Calculated properties

Crystal & Symmetry & Functional & Result \\
\hline
monoclinic Ti2Ge3O10 & #8 & r²SCAN & E_form -2.39 eV atom⁻¹ \\
K3Ag3As2 & R-3m & PBE & magnetic moment per atom 0.00 μB/atom \\